First-principles data

## Ag2AuSn [P3m1], +1.5% biaxial strain in the (0001) plane
vdW-DF-cx results
calculated bandgap energy: 0.00 eV

## SSeW, ultrathin sheet, under an in-plane biaxial strain of -2%
HSE06 results
remark: doubtful: the step to a band edge, which was taken from another method's bands, may not hold here
calculated bandgap energy: 2.33 eV

## CoAuCu2Sn4 [P2/m]
PBE results
calculated bandgap energy: 0.00 eV

## AsGaInP [Pmn2_1], (001) in-plane biaxial strain of +1%
PBE results
calculated bandgap energy: 0.16 eV

## MgSnO3 [P4mm]
r2SCANh results
calculated bandgap energy: 2.83 eV
experimental value: MgSnO3 (phase not stated): optical gap 3.38 eV (film, direct allowed, spray-deposited from 1:1 Mg:Sn solution, annealed at 500 C, Tauc plot)

## F2Na4Se2Sr [P4/mmm], lattice parameters set to Na4SrTe2F2 values
HSE06@PBE results
calculated bandgap energy: 2.32 eV

## Ga2N6ScY3 [Cm]
HSEsol results
calculated bandgap energy: 2.79 eV

## AsFeNa [P4/nmm], (001) in-plane biaxial strain of -1.2%
MS2 results
calculated bandgap energy: 0.00 eV